Calculated properties

Within ωB97M-V/C-PCM//B3LYP-D4, aqueous silicon–hydrogen bond oxidation in the Si(SiH₃)F₂–H cluster model of Si with H₂O₂ as the oxidizer (with 3 extra water molecules treated explicitly, 1 mol L⁻¹ etchant, oxidation via a multistep mechanism) (remark: this method missed its lab check; probably too high, as this functional overestimates saddles with a long O-O bond) is found to have an overall free-energy barrier ΔG‡ (25 °C, largest climb from the reactants or any earlier minimum) of 104.0 kJ/mol and a log10 of the reaction rate per bond in 1/s from the Eyring equation at 25 °C with 1 M etchant of -5.4.
The point defect Mn_Si in 4H-carborundum [P6₃mc] (4H polytype, charge 0, spin 3/2, on the hexagonal site of Si, about C3v symmetry, nucleus: C with 3 Si at 1.84 to 1.85 Å and 1 Mn at 2.00 Å, 2.0 Å from the atom with the most spin) was studied in HSE06 (remark: may be spin-contaminated), where its isotropic ¹³C hyperfine coupling constant equals 0.65 MHz, its b(¹³C) (where A∥ = a + 2b) equals 2.93 MHz, its ∫(ρ↑ − ρ↓) dV over the atom's Voronoi cell equals 0.049 electrons and its spin-up minus spin-down p occupation in the atom's PAW sphere equals 0.004 electrons.
Within PBEsol + a wind-force scattering model, a single Si self-diffusion hop by the vacancy mechanism in TiSi (titanium monosilicide) [Pnma] (2.39 Å hop along (-0.09, 0.5, 0.29) in fractional coordinates) (remark: the same calculation in r2SCAN missed its lab check; may be far off, as the crystal has few carriers; its sign is often wrong in transition metals) is found to have an electron-wind parameter K = ρZ_wind for I ∥ jump vector, counted negative when the wind drives the atom along the electron flow of -53 μΩ cm.
Within HSE06 on r2SCAN geometries, an O atom (of a hydroxyl; neighbours Ga at 1.87 Å (which has 4 O), In at 2.21 Å (5 O); H at 0.978 Å; 0.98 Å from the defect) at interstitial H (charge -1; as a hydroxyl; nearest metals Ga at 2.5 Å, In at 2.7 Å, Ga at 3.2 Å, In at 3.2 Å and Ga at 3.5 Å) in amorphous In-Ga-Zn oxide (In:Ga:Zn = 2:2:1) (remark: such values missed their lab check; a learned potential made the glass; it may ionize in a larger cell; metals trap two of the electrons, and in HSE06 such forms are almost never as stable as charge +1; includes a lasting rearrangement of the glass; the sign means little, as η is near 1) is found to have a C_Q (e²qQ/h) of ¹⁷O of -6.03 MHz and an electric-field-gradient (EFG) asymmetry η of 0.93.